Calculated properties

| Crystal | Symmetry | Case | Theory | Remark | Result |
|---|---|---|---|---|---|
| Al3Sc | Pm-3m | free-standing 1.02 nm thick (100) film, 5 atomic layers, both faces Al-terminated, with 6 N atoms/nm² adsorbed in an ordered layer on the top face, 300 K, current along [010] | r2SCAN | not checked against measurements | ballistic electrical conductance per unit transverse length 5.74 G₀/nm; conductance per unit cross-section in the ballistic limit 0.436 ×10¹⁵ S/m²; ratio of ballistic conductance per cross-sectional area to that of the bulk 0.750; CRTA conductivity divided by the bulk value at identical τ 0.547; ballistic conductance normalised by that of the bare film for the same transport direction 0.816 |
| platinum (Pt) | Fm3̄m | freestanding 0.23-nm-thick (111)-oriented thin film, 1-atomic-layer slab, [12̄1] transport direction, 300 K | r2SCAN on rescaled PBEsol geometries | not checked against measurements | conductance per unit width in the ballistic limit (Fermi energy shifted by -0.2 eV) 8.91 G₀/nm; conductance per unit width in the ballistic limit (Fermi energy shifted by -0.1 eV) 8.09 G₀/nm; conductance per unit width in the ballistic limit (Fermi energy shifted by +0.1 eV) 6.95 G₀/nm; conductance per unit width in the ballistic limit (Fermi energy shifted by +0.2 eV) 6.17 G₀/nm |
| CuAl2 | I4/mcm | free-standing 3.11 nm thick (110) film, 29 atomic layers, both faces Al-terminated and cut 1.35 Å above the next Al layer, 300 K, current along [1-1-1] | PBEsol on rescaled r2SCAN geometries | not checked against measurements | conductance per unit width in the ballistic limit (Fermi energy shifted by -0.2 eV) 31.4 G₀/nm; conductance per unit width in the ballistic limit (Fermi energy shifted by -0.1 eV) 33.0 G₀/nm; conductance per unit width in the ballistic limit (Fermi energy shifted by +0.1 eV) 31.9 G₀/nm; conductance per unit width in the ballistic limit (Fermi energy shifted by +0.2 eV) 29.9 G₀/nm |
| iridium (Ir) | Fm3̄m | freestanding 0.68-nm-thick (110)-oriented thin film, 5 atomic layers thick, top surface covered by an ordered oxygen overlayer at 9.5 atoms nm⁻², T = 300 K, current ∥ [11̄0] | RPBE on rescaled r2SCAN geometries | not checked against measurements | ballistic electrical conductance per unit transverse length 10.4 G₀/nm; conductance per unit cross-section in the ballistic limit 1.17 ×10¹⁵ S/m²; ratio of ballistic conductance per cross-sectional area to that of the bulk 0.588; CRTA conductivity divided by the bulk value at identical τ 0.350 |
| rhodium aluminide (RhAl) | Pm3̄m | freestanding 0.63-nm-thick (110)-oriented thin film, 3 atomic layers thick, top surface covered by an ordered nitrogen overlayer at 8 atoms nm⁻², T = 300 K, current ∥ [001] | RPBE on rescaled r2SCAN geometries | not checked against measurements; functionals differ widely on its moments | conductance per unit width in the ballistic limit (Fermi energy shifted by -0.2 eV) 7.38 G₀/nm; conductance per unit width in the ballistic limit (Fermi energy shifted by -0.1 eV) 6.77 G₀/nm; conductance per unit width in the ballistic limit (Fermi energy shifted by +0.1 eV) 6.72 G₀/nm; conductance per unit width in the ballistic limit (Fermi energy shifted by +0.2 eV) 5.64 G₀/nm |
| molybdenum (Mo) | Im3̄m | freestanding 0.73-nm-thick (111)-oriented thin film, 8 atomic layers thick, top surface covered by an ordered fluorine overlayer at 5.8 atoms nm⁻², T = 300 K, current ∥ [12̄1] | r2SCAN | not checked against measurements | ballistic electrical conductance per unit transverse length 5.69 G₀/nm; conductance per unit cross-section in the ballistic limit 0.605 ×10¹⁵ S/m²; ratio of ballistic conductance per cross-sectional area to that of the bulk 0.507; CRTA conductivity divided by the bulk value at identical τ 0.155; ballistic conductance normalised by that of the bare film for the same transport direction 0.784 |
| Cu | Fm-3m | free-standing 0.62 nm thick (111) film, 3 atomic layers, with 9 F atoms/nm² adsorbed in an ordered layer on the top face, 300 K, current along [1-21] | PBEsol on rescaled r2SCAN geometries | not checked against measurements | ballistic electrical conductance per unit transverse length 7.78 G₀/nm; conductance per unit cross-section in the ballistic limit 0.976 ×10¹⁵ S/m²; ratio of ballistic conductance per cross-sectional area to that of the bulk 0.858; CRTA conductivity divided by the bulk value at identical τ 0.647; ballistic conductance normalised by that of the bare film for the same transport direction 0.810 |
| dipalladium silicide (Pd₂Si) | P6̄2m | freestanding 0.19-nm-thick (0001)-oriented thin film, 1 atomic layer, both faces Pd/Si-terminated and cut 1.75 Å above the next Pd/Si layer, 300 K, current along [11-20] | RPBE on rescaled r2SCAN geometries | not checked against measurements | ballistic electrical conductance per unit transverse length 2.82 G₀/nm; conductance per unit cross-section in the ballistic limit 1.11 ×10¹⁵ S/m²; ratio of ballistic conductance per cross-sectional area to that of the bulk 3.09; CRTA conductivity divided by the bulk value at identical τ 3.29 |
| CoSi2 | Fm-3m | free-standing 0.44 nm thick (100) film, 3 atomic layers, both faces Si-terminated, 300 K, current along [011] | RPBE on rescaled r2SCAN geometries | not checked against measurements | ballistic electrical conductance per unit transverse length 7.55 G₀/nm; conductance per unit cross-section in the ballistic limit 1.30 ×10¹⁵ S/m²; ratio of ballistic conductance per cross-sectional area to that of the bulk 1.67; CRTA conductivity divided by the bulk value at identical τ 1.73 |
| cobalt metal (Co) | P6₃/mmc | freestanding 0.43-nm-thick (101̄0)-oriented thin film, 4 atomic layers thick, both Co surface layers 0.71 Å above the subsurface layer as cut, current in the [12̄10] direction at 300 K | RPBE on rescaled PBEsol geometries | not checked against measurements | conductance per unit width in the ballistic limit (Fermi energy shifted by -0.2 eV) 8.02 G₀/nm; conductance per unit width in the ballistic limit (Fermi energy shifted by -0.1 eV) 7.65 G₀/nm; conductance per unit width in the ballistic limit (Fermi energy shifted by +0.1 eV) 8.43 G₀/nm; conductance per unit width in the ballistic limit (Fermi energy shifted by +0.2 eV) 8.20 G₀/nm |
| TiSi2 | Fddd | free-standing 2.34 nm thick (001) film, with a the shortest axis and c the longest, 11 atomic layers, 300 K, current along [1-10] | RPBE on rescaled r2SCAN geometries | not checked against measurements | ballistic electrical conductance per unit transverse length 12.8 G₀/nm; conductance per unit cross-section in the ballistic limit 0.420 ×10¹⁵ S/m²; ratio of ballistic conductance per cross-sectional area to that of the bulk 0.686; CRTA conductivity divided by the bulk value at identical τ 0.455 |
| elemental rhodium (Rh) | Fm3̄m | freestanding 1.1-nm-thick (111)-oriented thin film, 5 atomic layers thick, top surface covered by an ordered fluorine overlayer at 8 atoms nm⁻², T = 300 K, current ∥ [12̄1] | PBEsol on rescaled r2SCAN geometries | not checked against measurements | conductance per unit width in the ballistic limit (Fermi energy shifted by -0.2 eV) 23.9 G₀/nm; conductance per unit width in the ballistic limit (Fermi energy shifted by -0.1 eV) 23.1 G₀/nm; conductance per unit width in the ballistic limit (Fermi energy shifted by +0.1 eV) 21.8 G₀/nm; conductance per unit width in the ballistic limit (Fermi energy shifted by +0.2 eV) 21.9 G₀/nm |
| nickel monoaluminide (NiAl) | Pm3̄m | freestanding 0.4-nm-thick (110)-oriented thin film, conduction along [11̄0] at 300 K, 2 atomic planes thick | RPBE on rescaled r2SCAN geometries | not checked against measurements | ballistic electrical conductance per unit transverse length 7.11 G₀/nm; conductance per unit cross-section in the ballistic limit 1.34 ×10¹⁵ S/m²; ratio of ballistic conductance per cross-sectional area to that of the bulk 1.34; CRTA conductivity divided by the bulk value at identical τ 1.37 |
| ruthenium monoaluminide (RuAl) | Pm3̄m | freestanding 1.04-nm-thick (100)-oriented thin film, 7-atomic-layer slab, Al termination on both surfaces, ordered F overlayer adsorbed on the upper one at a coverage of 5.6 atoms/nm², 300 K, current ∥ [011] | PBEsol on rescaled r2SCAN geometries | not checked against measurements | conductance per unit width in the ballistic limit (Fermi energy shifted by -0.2 eV) 14.3 G₀/nm; conductance per unit width in the ballistic limit (Fermi energy shifted by -0.1 eV) 13.0 G₀/nm; conductance per unit width in the ballistic limit (Fermi energy shifted by +0.1 eV) 10.0 G₀/nm; conductance per unit width in the ballistic limit (Fermi energy shifted by +0.2 eV) 8.93 G₀/nm |
| osmium (Os) | P6₃/mmc | freestanding 0.65-nm-thick (0001)-oriented thin film, conduction along [112̄0] at 300 K, 3 atomic planes thick | RPBE on rescaled r2SCAN geometries | not checked against measurements | conductance per unit width in the ballistic limit (Fermi energy shifted by -0.2 eV) 10.0 G₀/nm; conductance per unit width in the ballistic limit (Fermi energy shifted by -0.1 eV) 11.5 G₀/nm; conductance per unit width in the ballistic limit (Fermi energy shifted by +0.1 eV) 12.6 G₀/nm; conductance per unit width in the ballistic limit (Fermi energy shifted by +0.2 eV) 12.8 G₀/nm |
| NbSi2 | P6222 | free-standing 0.66 nm thick (0001) film, 3 atomic layers, 300 K, current along [10-10] | RPBE on rescaled r2SCAN geometries | not checked against measurements | ballistic electrical conductance per unit transverse length 4.74 G₀/nm; conductance per unit cross-section in the ballistic limit 0.553 ×10¹⁵ S/m²; ratio of ballistic conductance per cross-sectional area to that of the bulk 1.62; CRTA conductivity divided by the bulk value at identical τ 1.34 |
| elemental ruthenium (Ru) | P6₃/mmc | freestanding 0.64-nm-thick (0001)-oriented thin film, 3 atomic layers thick, top surface covered by an ordered oxygen overlayer at 7.9 atoms nm⁻², T = 300 K, current ∥ [11̄00] | r2SCAN | not checked against measurements | conductance per unit width in the ballistic limit (Fermi energy shifted by -0.2 eV) 11.1 G₀/nm; conductance per unit width in the ballistic limit (Fermi energy shifted by -0.1 eV) 11.1 G₀/nm; conductance per unit width in the ballistic limit (Fermi energy shifted by +0.1 eV) 11.4 G₀/nm; conductance per unit width in the ballistic limit (Fermi energy shifted by +0.2 eV) 10.3 G₀/nm |
| Nb | Im-3m | free-standing 3.05 nm thick (110) film, 13 atomic layers, 300 K, current along [001] | PBEsol on rescaled r2SCAN geometries | not checked against measurements | conductance per unit width in the ballistic limit (Fermi energy shifted by -0.2 eV) 75.2 G₀/nm; conductance per unit width in the ballistic limit (Fermi energy shifted by -0.1 eV) 73.7 G₀/nm; conductance per unit width in the ballistic limit (Fermi energy shifted by +0.1 eV) 64.3 G₀/nm; conductance per unit width in the ballistic limit (Fermi energy shifted by +0.2 eV) 58.9 G₀/nm |
| moly disilicide (MoSi₂) | I4/mmm | freestanding 0.68-nm-thick (110)-oriented thin film, conduction along [11̄1̄] at 300 K, 3 atomic planes thick | PBEsol + non-self-consistent spin-orbit coupling on rescaled r2SCAN geometries | not checked against measurements | conductance per unit width in the ballistic limit (Fermi energy shifted by -0.2 eV) 6.47 G₀/nm; conductance per unit width in the ballistic limit (Fermi energy shifted by -0.1 eV) 5.63 G₀/nm; conductance per unit width in the ballistic limit (Fermi energy shifted by +0.1 eV) 4.50 G₀/nm; conductance per unit width in the ballistic limit (Fermi energy shifted by +0.2 eV) 3.70 G₀/nm |
| tungsten monocarbide (WC) | P6̄m2 | freestanding 1.17-nm-thick (112̄0)-oriented thin film, conduction along [0001] at 300 K, 8 atomic planes thick | PBEsol + non-self-consistent spin-orbit coupling on rescaled r2SCAN geometries | not checked against measurements; functionals differ widely on its moments | ballistic electrical conductance per unit transverse length 7.03 G₀/nm; conductance per unit cross-section in the ballistic limit 0.469 ×10¹⁵ S/m²; ratio of ballistic conductance per cross-sectional area to that of the bulk 1.96; CRTA conductivity divided by the bulk value at identical τ 1.36 |
| gold (Au) | Fm3̄m | freestanding 3.06-nm-thick (110)-oriented thin film, conduction along [11̄0] at 300 K, 21 atomic planes thick | r2SCAN | not checked against measurements | ballistic electrical conductance per unit transverse length 36.2 G₀/nm; conductance per unit cross-section in the ballistic limit 0.915 ×10¹⁵ S/m²; ratio of ballistic conductance per cross-sectional area to that of the bulk 1.01; CRTA conductivity divided by the bulk value at identical τ 0.968 |
| NbP | I41md | free-standing 0.44 nm thick (112) film, 4 atomic layers, unlike faces with the top one Nb-terminated, 300 K, current along [1-10] | RPBE on rescaled r2SCAN geometries | not checked against measurements; gapped, so only thermal carriers conduct and the value is very unsure | ballistic electrical conductance per unit transverse length 0.249 G₀/nm; conductance per unit cross-section in the ballistic limit 0.0439 ×10¹⁵ S/m²; ratio of ballistic conductance per cross-sectional area to that of the bulk 0.641; CRTA conductivity divided by the bulk value at identical τ 0.254 |
| elemental tantalum (Ta) | Im3̄m | freestanding 0.7-nm-thick (110)-oriented thin film, conduction along [11̄1̄] at 300 K, 3 atomic planes thick | PBEsol on rescaled r2SCAN geometries | not checked against measurements | conductance per unit width in the ballistic limit (Fermi energy shifted by -0.2 eV) 13.5 G₀/nm; conductance per unit width in the ballistic limit (Fermi energy shifted by -0.1 eV) 12.9 G₀/nm; conductance per unit width in the ballistic limit (Fermi energy shifted by +0.1 eV) 13.6 G₀/nm; conductance per unit width in the ballistic limit (Fermi energy shifted by +0.2 eV) 13.7 G₀/nm |
| wolfram (W) | Im3̄m | freestanding 0.9-nm-thick (110)-oriented thin film, conduction along [001] at 300 K, 4 atomic planes thick | PBEsol + non-self-consistent spin-orbit coupling on rescaled r2SCAN geometries | not checked against measurements | conductance per unit width in the ballistic limit (Fermi energy shifted by -0.2 eV) 14.9 G₀/nm; conductance per unit width in the ballistic limit (Fermi energy shifted by -0.1 eV) 15.2 G₀/nm; conductance per unit width in the ballistic limit (Fermi energy shifted by +0.1 eV) 16.0 G₀/nm; conductance per unit width in the ballistic limit (Fermi energy shifted by +0.2 eV) 15.9 G₀/nm |